Calculated properties

According to r2SCAN meta-GGA, ZrHf2C3 in #164 has a resistivity at 300 K of a square wire 8 nm wide in r2SCAN of 51.7 μΩ cm.
According to r2SCAN meta-GGA, NbGeSb in #129 has a resistivity at 300 K of a square wire 8 nm wide in r2SCAN of 86.5 μΩ cm.